We ran optB86b-vdW on the (001) surface of Mg5Rh4Ga2 in P-1 (22.4 Å film) (remark: doubtful: it includes the strain energy of another functional's geometry) and found that its surface energy per unit area is 1.8 J/m². We ran DFT-r2SCAN on the (100) facet of Ni5Ge (nickel germanide) in No. 12 (11.0 Å thick layer) and found that its surface energy per unit area is 2.3 J/m². We ran DFT-PBEsol on the (001) facet of Rh-Pt-In compound RhPt3In in No. 63 (3.9 Å thick layer) and found that its surface energy per unit area is 1.9 J/m². When the (10-11) surface of Y3Co2 in P-3m1 (9.8 Å film) is calculated with DFT-HSE06 (remark: doubtful: it includes the strain energy of another functional's geometry), the surface energy per unit area is 1.1 J/m². We ran DFT-r2SCAN on the (11-20) facet of Ba-Ni compound BaNi3 in No. 166 (4.1 Å thick layer) and found that its surface energy per unit area is 1.2 J/m². When the (110) surface of Mg4ZnSn3 in P4/mmm (6.8 Å film) is calculated with r2SCAN+D3(BJ)-ATM, the surface energy per unit area is 0.7 J/m². We ran DFT-PBEsol on the (100) surface of Ti5PtZn2 in I4/mmm (7.6 Å film) and found that its surface energy per unit area is 2.0 J/m². When the (100) facet of Mg-Rh-Ni compound Mg4RhNi in No. 97 (6.2 Å thick layer) is calculated with MACE-MPA-0 (machine-learned potential), the surface energy per unit area is 1.2 J/m². We ran r2SCAN+D3(BJ)+SOC on the (10-10) Pd3Ti3Ge2Si surface in No. 189 (5.7 Å thick layer) (remark: doubtful: it includes the strain energy of another functional's geometry) and found that its surface energy per unit area is 2.5 J/m². We ran PET-OMAD-S (machine-learned potential) on the (110) facet of Ti-Rh-Al compound TiRh2Al3 in No. 123 (6.2 Å thick layer) and found that its surface energy per unit area is 1.9 J/m². We ran r2SCAN+rVV10 on the (110) facet of Y-Sc-Ag compound YScAg4 in No. 123 (10.1 Å thick layer) and found that its surface energy per unit area is 1.3 J/m². We ran PET-OMat-S (machine-learned potential) on the (100) facet of HfMoN2 (hafnium molybdenum nitride) in No. 62 (5.4 Å thick layer) and found that its surface energy per unit area is 2.6 J/m². We ran DFT-PBEsol on the (11-20) Ga2InB2P5 surface in No. 160 (7.3 Å thick layer) and found that its surface energy per unit area is 0.5 J/m². We ran DFT-PBEsol on the (10-10) facet of Mg-Rh-Pt-Au compound Mg4Rh2PtAu in No. 166 (6.4 Å thick layer) and found that its surface energy per unit area is 1.7 J/m². When the (001) facet of Nb-Ru compound Nb4Ru in No. 12 (8.5 Å thick layer) is calculated with DFT-PBEsol, the surface energy per unit area is 2.7 J/m². We ran DFT-PBEsol on the (10-11) facet of Ag-Al compound Ag2Al3 in No. 166 (7.6 Å thick layer) and found that its surface energy per unit area is 1.1 J/m².